Computed values

[HSE06-D3(BJ)//r2SCAN+rVV10] otherwise saturated H/Si(001)-(2×1) surface, reaction Ge2H5* + H* → GeH2* + GeH4(g) (elimination from an adsorbed fragment; the group's GeH3 leaves with the other site's H, and its Ge atom bonds to that site) at the two atoms of one dimer (Si-Ge2H5 and Si-H), slab area 2.36 nm² per cell (remark: not checked against measurements; a higher saddle may lie on the way; other bonds change too; the saddle covers only part of the step): reverse activation barrier, highest minimum-to-saddle-point rise = 1.22 eV